Simulation summary

BaCa₃S₄ (#65) / SevenNet-l3i5+D3(BJ) (machine-learned potential) / formation energy -2.25 eV atom⁻¹
BaCaZnSe₃ (#63) / r²SCAN / one-third of the trace of the high-frequency dielectric tensor 5.403 / long-wavelength index of refraction (isotropic average) 2.325
YCu₃P₂ (#164) / r²SCAN / lowest Γ-point phonon frequency excluding acoustic modes (imaginary reported as negative) 96.43 cm^-1
Tl₄GeSb₂Te (#121) / optB88-vdW / computed band-gap energy 0.00 eV
Cd₃Hg₃S₂Se₄ (#164) / HSE06 / formation energy -0.35 eV atom⁻¹
GdTeSe₂O (#129) / PBEsol / magnetization M 1.40 Bohr magnetons per atom
L12 Cu₃Al / LDA / density of states within about 0.2 eV of the Fermi energy 0.288 states/eV per atom / mean magnitude of the group velocity on the Fermi surface 10.78 10⁵ m/s / orientationally averaged unscreened plasma frequency 9.085 eV / ρ_0λ averaged over transport directions 6.796 10⁻¹⁶ Ω m²
In₅NAs₄ (#160) / PBEsol (remark: without LO-TO splitting) / highest Γ-point phonon frequency 485 cm^-1
Na₂CrOCl₅ (#8) / HSE06 / crystallographic density D_x 2.041 g/cm³ / average nearest-neighbor distance 2.239 Å / a-axis length 6.694 Å / length of lattice vector b 11.81 Å / c-axis lattice parameter 6.536 Å / β angle of the conventional unit cell 113.5 deg
HfTaMo₂C₄ (#65) / LDA (remark: doubtful: it includes the strain energy of another functional's geometry) / formation energy -0.43 eV atom⁻¹
HfNb₂Al (#123) / HSE06 / lowest Γ-point phonon frequency excluding acoustic modes (imaginary reported as negative) 115.4 cm^-1
CsKH2S2 (Pm), +1% biaxial strain in the (100) plane / PET-OMat-S (machine-learned potential) / volume per atom 29.3 Å³ per atom
La2ZnO2 (I4/mmm) / vdW-DF-cx / volume per atom 21.3 Å³ per atom
Sb₄Se₃ (#62), at 0.5 GPa / r2SCAN+D3(BJ) / volume per atom 31.5 Å³ per atom
Pb4CdSTe4 (R-3m) / r²SCAN / lowest Γ-point phonon frequency excluding acoustic modes (imaginary reported as negative) 24.64 cm^-1
Sc₃AlC (#194) / rev-vdW-DF2 / computed band-gap energy 0.00 eV